Computed values

Task: estimate the MACE-MPA-0 (machine-learned potential) result for the point defect Cu_P⁰ in NpCuPO [P4/nmm] (32-atom supercell, elemental reference states).
Answer: ΔE_f 2.05 eV

Q: What does r2SCAN+rVV10 give for a neutral Ni-on-Ir antisite in Ti3Ir2NiInAl2 [Amm2] (27-atom cell, from the pure elements)?
A: The ΔE_f is 1.36 eV.

Q: What does MACE-MPA-0 (machine-learned potential) give for a neutral Ga-on-In antisite (site 1 of 2) in In2Ga4BP7 [Cm] (28-atom cell, from the pure elements)?
A: The ΔE_f is -0.42 eV.

Q: What does optB88-vdW give for the point defect In_i⁰ in Zr6RuIn [R-3] (32-atom supercell, elemental reference states) (remark: doubtful: it includes the strain energy of another functional's geometry)?
A: The ΔE_f is 1.37 eV.

Task: estimate the DFT-PBEsol result for the point defect V_O⁰ (site 1 of 4) in HfTiGe2O8 [Imm2] (24-atom supercell, elemental reference states).
Answer: ΔE_f 4.46 eV

Task: estimate the DFT (LDA) result for the point defect Fe_Ti⁰ (site 3 of 3) in Ti5FeN6 [C2/m] (36-atom supercell, elemental reference states) (remark: not the ground state; doubtful: it includes the strain energy of another functional's geometry).
Answer: ΔE_f 4.40 eV

Task: estimate the DFT-PBEsol result for a neutral Zn vacancy (8-fold site) in Ca2Zn3Ga4Al [P-4m2] (30-atom cell, from the pure elements).
Answer: ΔE_f 1.35 eV

Q: What does DFT-HSE06 give for the point defect C_Ni⁰ in Ca2NiAgC [P4/mmm] (30-atom supercell, elemental reference states) (remark: doubtful: it includes the strain energy of another functional's geometry)?
A: The ΔE_f is 0.58 eV.